DFT results

Formula; Symmetry; Theory; Average Bader volume per Ag atom [Å³]; Average Bader volume per Bi atom [Å³]
AgBi3; No. 44; r²SCAN+rVV10; 21.1; 31.3